DFT results

We ran r2SCAN+rVV10 on dicarbonyl(cyclopentadienyl)(ethyl)ruthenium adsorbed on a full inhibitor layer of bis(dimethylamino)dimethylsilane (bound by SiMe2(NMe2)2 + H* → SiC4H12N* + C2H7N; 2.1 per nm²) on amorphous SiO2 with 4.1 OH/nm² (lateral cell area: 1.45 nm²) (remark: one patch of a glass that a learned potential made; the slab has a lower form) and found that its shortest distance from the molecule's H to the surface's O is 2.47 Å, its height of the precursor's Ru above the undisturbed layer's top heavy atom is 1.4 Å and its net Bader charge of the adsorbed molecule is -0.01 e. When the reaction SiH(NMe2)3 → Si(NMe2)3* + H* (SiH(NMe2)3 = tris(dimethylamino)silane) at a full inhibitor layer of butanethiol (bound by BuSH → C4H9S* + ½ H2; 5.7 per nm²), less one molecule per cell, on bare Ru(0001) (1.57 nm² cell, gas at 10 Pa) is calculated with transition-state theory on r2SCAN+rVV10 (remark: not checked against measurements; a higher saddle may lie on the way; with estimated vibrations), the Arrhenius activation energy of the reaction from the adsorbed state (250 °C) is 2.76 eV, the log10 of the prefactor of the reaction from the adsorbed state in s⁻¹ (250 °C) is 10.4, the log10 of the rate constant of the reaction from the adsorbed state in s⁻¹ (250 °C) is -16.2, the log10 of the reverse rate constant in s⁻¹ (250 °C) is 3.3 and the log10 of the reaction probability per collision (250 °C) is -29.8. When the reaction O-H* + HfCl4 → O-HfCl3* + HCl at a full inhibitor layer of 1,2-ethanedithiol (bound by ethanedithiol + OH* → C2H5S2* + H2O; 3.3 per nm²), less one molecule per cell, on amorphous HfO2 with 6.7 OH/nm² (lateral cell area: 1.19 nm²) is calculated with r2SCAN+rVV10 (remark: an unconfirmed saddle; one patch of a glass that a learned potential made), the reacting H-Cl distance at the transition state is 1.44 Å, the reacting Hf-O distance at the transition state is 2.16 Å, the reacting O-H distance at the transition state is 1.42 Å and the reacting Hf-Cl distance at the transition state is 2.76 Å. When bis(ethylcyclopentadienyl)ruthenium adsorbed on a full inhibitor layer of aniline (bound by aniline → C6H6N* + ½ H2; 3.5 per nm²), less one molecule per cell, on W(110)-(2×1)-O (0.5 ML, threefold hollow sites) (at a gas pressure of 10 Pa, in a 1.70 nm² simulation cell) is calculated with transition-state theory on r2SCAN+rVV10 (remark: not checked against measurements; with estimated vibrations), the log10 of the equilibrium fractional coverage by the intact molecule, ignoring reactions (250 °C) is -3.7. We ran rev-vdW-DF2//r2SCAN+rVV10 on the reaction MoO2Cl2 → MoO2Cl* + Cl* at a full inhibitor layer of hexafluoroacetylacetone (enol) (bound by Hhfac → C5HO2F6* + ½ H2; 2.8 per nm²) on bare TiN(100) slab (lateral cell area: 1.78 nm²) (remark: not checked against measurements; its electronic state is in doubt; the top may be a constrained point on the way into the layer) and found that its transition-state energy (relative to the separated reactants) is 1.09 eV and its shift of the transition-state energy by the inhibitor (inhibited less uninhibited surface, each at its best site) is 4.34 eV. We ran rev-vdW-DF2//r2SCAN+rVV10 on the reaction Ru(EtCp)2 → Ru(EtCp)* + EtCp* (Ru(EtCp)2 = bis(ethylcyclopentadienyl)ruthenium) at a full inhibitor layer of octylphosphonic acid (bound by OctPO3H2 → PC8H18O3* + ½ H2; 5.4 per nm²) on bare copper(111) (lateral cell area: 1.48 nm²) (remark: not checked against measurements; a surface atom is drawn up, over an unknown barrier; from a constrained structure, not a true saddle; the inhibitors move aside, over an unknown barrier) and found that its transition-state energy (relative to the separated reactants) is 8.85 eV and its activation barrier (from the adsorbed state) is 9.27 eV.